{"compound": "In3PTe3(010)", "space_group": "#31", "method": "r2SCAN", "E_surf [J/m²]": 0.37}
{"compound": "half-Heusler SnCuMg(331)", "method": "r2SCAN", "E_surf [J/m²]": 1.03}
{"compound": "Fe5Ti(201)", "space_group": "#65", "method": "r2SCAN", "E_surf [J/m²]": 2.46}
{"compound": "half-Heusler RhZrSb(111)", "method": "r²SCAN+rVV10", "remark": "may be polar", "E_surf [J/m²]": 2.10}
{"compound": "Tl2Te3(20-1)", "space_group": "#15", "method": "r2SCAN", "E_surf [J/m²]": 0.22}
{"compound": "BaCuSeF", "space_group": "P4/nmm", "system": "(100) surface", "method": "r2SCAN", "E_surf [J/m²]": 0.51}
{"compound": "Ti5Sr4BaO15(201)", "space_group": "#123", "method": "r2SCAN", "E_surf [J/m²]": 1.29}
{"compound": "GaZnPS(01-18)", "space_group": "#160", "method": "r2SCAN", "E_surf [J/m²]": 0.72}
{"compound": "MgAs2(211)", "space_group": "#98", "method": "r2SCAN", "remark": "may be polar", "E_surf [J/m²]": 0.66}
{"compound": "RuNi2La4(100)", "space_group": "#122", "system": "no spin", "method": "r²SCAN+rVV10", "E_surf [J/m²]": 1.00}
{"compound": "CeIr3B2", "space_group": "P6/mmm", "system": "(0001) surface", "method": "r2SCAN", "E_surf [J/m²]": 2.08}
{"compound": "Pb2Te3", "space_group": "C2/c", "system": "(10-1) surface", "method": "r²SCAN+rVV10", "E_surf [J/m²]": 0.31}
{"compound": "GaAg2Sr(211)", "space_group": "#62", "method": "r2SCAN", "E_surf [J/m²]": 0.76}
{"compound": "Hf5N2(22-1)", "space_group": "#15", "method": "r2SCAN", "E_surf [J/m²]": 2.05}
{"compound": "Sn2CdBeAs4(211)", "space_group": "#82", "method": "r²SCAN+rVV10", "E_surf [J/m²]": 0.84}
{"compound": "Hf4ZrN6", "space_group": "Cmcm", "system": "(025) surface", "method": "r2SCAN", "E_surf [J/m²]": 1.88}
{"compound": "D023 Al3Hf(112)", "method": "r2SCAN", "E_surf [J/m²]": 1.68}
{"compound": "Sr4Al6O12Se", "space_group": "I-43m", "system": "(110) surface", "method": "r2SCAN", "E_surf [J/m²]": 1.26}
{"compound": "V3CAs(130)", "space_group": "#63", "method": "r²SCAN+rVV10", "E_surf [J/m²]": 1.63}
{"compound": "Ho2CaTe2Se2(111)", "space_group": "#10", "method": "r²SCAN+rVV10", "E_surf [J/m²]": 0.52}
{"compound": "Y5Ir3", "space_group": "P4/ncc", "system": "(221) surface", "method": "r2SCAN", "E_surf [J/m²]": 1.24}
{"compound": "MnW15B16(001)", "space_group": "#5", "method": "r2SCAN", "E_surf [J/m²]": 2.80}
{"compound": "Co3Fe2(110)", "space_group": "#139", "method": "r2SCAN", "E_surf [J/m²]": 2.68}
{"compound": "spinel Sc2MgSe4(310)", "space_group": "#227", "method": "r²SCAN+rVV10", "E_surf [J/m²]": 0.77}
{"compound": "PtCa4O6(11-20)", "space_group": "#167", "method": "r2SCAN", "E_surf [J/m²]": 0.99}
{"compound": "CuLiCl4(001)", "space_group": "#14", "method": "r²SCAN+rVV10", "E_surf [J/m²]": 0.12}
{"compound": "chalcopyrite InAuTe2(110)", "method": "r²SCAN+rVV10", "E_surf [J/m²]": 0.32}
{"compound": "inverse spinel In2MgO4(121)", "space_group": "#74", "method": "r2SCAN", "E_surf [J/m²]": 1.46}
{"compound": "TlSc3N(110)", "space_group": "#221", "method": "r2SCAN", "E_surf [J/m²]": 1.79}
{"compound": "Zn2GeSiAs4(110)", "space_group": "#82", "method": "r²SCAN+rVV10", "E_surf [J/m²]": 0.89}
{"compound": "CoMoP2(10-12)", "space_group": "#194", "system": "no spin", "method": "PBEsol", "E_surf [J/m²]": 2.16}
{"compound": "Cu2SBr(100)", "space_group": "#122", "method": "r²SCAN+rVV10", "E_surf [J/m²]": 0.51}